Calculated properties

crystal, symmetry, system, functional, result, measured
Hf2VN3, #164, in the Hf2ZrN3 lattice, PBEsol, "resistivity times mean free path, ρλ (along c) 11.35 10⁻¹⁶ Ω m²", -
rock-salt ScS, #225, +0.75% strain applied along the [110] axis, r²SCAN, "density of states within about 0.2 eV of the Fermi level 0.517 states/eV per atom; mean Fermi velocity 7.444 10⁵ m/s; energy relative to the unstrained cell 0.409 meV/atom; uniaxial stress, positive in tension 0.963 GPa", -
B1 LiCl, -, -, PBE, mean electron effective mass 0.47 electron masses, -
Ta2NbN3, P-6, -, PBEsol, "elastic constant C44 195.8 GPa; Drude plasma energy (mean over directions) 3.252 eV; Drude plasma energy (in the basal plane) 3.246 eV; Drude plasma energy (along c) 3.262 eV; resistivity times mean free path, ρλ (mean over directions) 33.19 10⁻¹⁶ Ω m²; resistivity times mean free path, ρλ (in the basal plane) 32.04 10⁻¹⁶ Ω m²", -
InAl2SbAs2, #119, -, PBEsol, mean electron effective mass 0.07 electron masses, -
Sr2N, #166, in the Ca2N lattice, r²SCAN, calculated band gap 0.00 eV, -
Be, #194, +1.2% strain applied along the [0001] axis, PBEsol, lattice constant a 2.253 Å; lattice constant c 3.607 Å; density 1.888 g/cm³; mean distance to the nearest neighbour 2.224 Å; shortest distance from Be to its first shell of neighbours 2.224 Å; longest distance from Be to its first shell of neighbours 2.253 Å, "unstrained Be (HCP, P63/mmc): density 1.85 g/cm³ (298 K); unstrained Be (c.p.h., P63/mmc): a = 2.286, c = 3.584 Å (powder, 297 K, X-ray diffraction)"
orthorhombic SiS2, Ibam, +1.2% uniaxial strain along [100], HSEsol, calculated smallest direct gap 4.084 eV, -